Formula  Space group  Case  Functional  Remark  Result
LiCuGa2Se4 (lithium copper gallium selenide)  I-4, No. 82  -  r²SCAN+D4  -  average ε∞ 7.112; direction-averaged n(0) 2.667
ordered AlP0.75As0.25  R3m, No. 160  biaxially strained by -0.5% in the (0001) plane  OFR2  -  strain energy per atom 0.697 meV atom⁻¹; mean in-plane stress (negative in compression) -0.939 GPa
TaC (tantalum carbide)  P-62m, No. 189  -  rSCAN  -  electronic density of states near the Fermi level (within about 0.4 eV) 0.503 states/eV per atom
CsRbTlInTe2  Pm, No. 6  -  PBEsol  doubtful: two programs disagree under PBEsol  effective mass of electrons 0.64 m_e
W3P2N  R32, No. 155  -  r2SCAN  -  density ρ 13.21 g cm⁻³; average nearest-neighbor distance ⟨dNN⟩ 2.350 Å; unit-cell parameter a 5.442 Å; lattice parameter c 9.224 Å; mean separation ⟨d⟩ between nitrogen and its 6 closest neighbors 2.330 Å; mean separation ⟨d⟩ between phosphorus and its 6 closest neighbors 2.409 Å
ZrWS4 (zirconium tungsten sulfide)  Cm, No. 8  -  rVV10  -  ΔHf -1.10 eV/atom
V4SnB2Se  P-6m2, No. 187  keeping the V4SnC2Se lattice  r2SCAN  -  phonon-induced electrical resistivity parallel to the basal plane at 300 K 24.39 μΩ cm; phonon-limited electrical resistivity ρc at 300 K 45.92 μΩ cm; λ 0.297; mean free path le of conduction electrons at 300 K 5.960 nm
MgAs2O6  C2/m, No. 12  -  optB88-vdW  -  ΔHf -1.63 eV/atom
RbHCl2  I4/mcm, No. 140  -  PBEsol  -  effective mass of electrons 0.41 m_e
Y-Ni-Zn-Al compound Y3NiZn2Al3  P-62m, No. 189  -  r2SCAN  -  ΔHf -0.59 eV/atom
YCuP (yttrium copper phosphide)  P-62m, No. 189  -  PET-OMat-S (machine-learned potential)  -  ΔHf -0.85 eV/atom
RbLaIn2I6 (rubidium lanthanum indium iodide)  R3, No. 146  -  PBEsol  -  ΔHf -1.23 eV/atom